Simulation summary

Q: What does r²SCAN+D3(BJ) give for orthorhombic AlB₃As₄ in No. 44 (at p = 4.5 GPa) (remark: doubtful: the average over energy may be far from the value at the Fermi level itself, and can even change the other way)?
A: The DOS within ~0.4 eV of E_F is 0.139 states/eV per atom.

Q: What does rev-vdW-DF2 give for TaMoSeTe3 in P-3m1 (remark: doubtful)?
A: The DOS within ~0.4 eV of E_F is 0.461 states/eV per atom.

Q: What does BLYP give for Co5Ag6Ir in P3m1?
A: The DOS within ~0.4 eV of E_F is 0.880 states/eV per atom, the spin polarization near E_F is -53.88 % and the maximum atom-resolved spin moment is 1.786 Bohr magnetons.

Q: What does LDA give for tetragonal CuGe₂Sn₃O₆ in No. 99 (remark: doubtful)?
A: The DOS within ~0.4 eV of E_F is 0.141 states/eV per atom.